Calculated properties

At the r²SCAN on r²SCAN+rVV10 geometries level, a Si atom (in C6H16NSi; bonded to 2 H and N, and to Si of the surface) of reacted SiH3(NiPr2) (split into C6H16NSi (on Si) and H (on Si)) on bare Si(100), with buckled dimers (p(2×2)) (coverage 0.85 per nm²) (remark: other products may be lower) shows a Q_Bader of Si (ground state) of 1.77 e, a final-state Bader charge of Si, including the core-hole charge of 1.02 e and an extra electrons in the adsorbate's Bader volumes with the core hole relative to the ground state (overestimate of charge transfer) of 0.71.